Simulation summary

## As5 La6 S1 in #12
r2SCAN+rVV10 results
volume: 29 Å³ per atom

## Cr1 P2 S7 Tl1 in #5
r2SCAN meta-GGA results
volume: 24 Å³ per atom

## CsTe2Se in P-1
r2SCAN+rVV10 results
volume: 40 Å³ per atom

## hafnium zirconium cobalt hydride (HfZrCo₂H₆) in #38
r2SCAN meta-GGA results
volume: 8 Å³ per atom